Calculated properties

An O atom (bonded to 3 In and 1 Zn; to 2 In and 2 Zn without the defect; 2.84 Å from the defect) at interstitial H (charge -1; as H on metal; nearest metals Zn at 1.7 Å, In at 1.8 Å, In at 2.4 Å, In at 3.1 Å and Zn at 3.6 Å) in amorphous mixed oxide of indium, gallium and zinc in the atomic proportions 2:1:2 was studied in r2SCAN (remark: not checked against measurements; a learned potential made the glass; usually not the lowest form at this charge; without the cell's charged background, about 0.2 eV higher per unit of positive charge; with the core hole its sign may differ), where its initial-state O 1s binding-energy shift (relative to its element's mean in the defect-free film) equals -0.51 eV and its initial-state O 1s binding-energy shift (relative to the same atom without the defect) equals -0.31 eV.
Within r2SCAN, an O atom (bonded to 1 In and 3 Zn; 3.14 Å from the defect) at an O vacancy (charge 0; the missing O was bonded to 4 Zn; nearest metals Zn at 1.5 Å, Zn at 1.8 Å, Zn at 2.0 Å, Zn at 2.4 Å and Zn at 3.2 Å) in amorphous In-Zn-O with In:Zn = 1:5 (remark: not checked against measurements; a learned potential made the glass; with the core hole its sign may differ) is found to have an initial-state O 1s binding-energy shift (relative to its element's mean in the defect-free film) of -0.20 eV and an initial-state O 1s binding-energy shift (relative to the same atom without the defect) of -0.08 eV.